DFT results

* Mn3B2 in P4/mbm, no. 127: r2SCAN meta-GGA electronic density of states near the Fermi level (within about 0.4 eV) 0.555 states/eV per atom, electron spin polarization in an energy window around EF 48.71 %, maximum atom-resolved spin moment 2.165 μB
* Rh3PtGa2 in P2/m, neutral Rh-on-Ga antisite, 24-atom cell: DFT (PBEsol) electronic density of states near the Fermi level (within about 0.4 eV) 0.851 states/eV per atom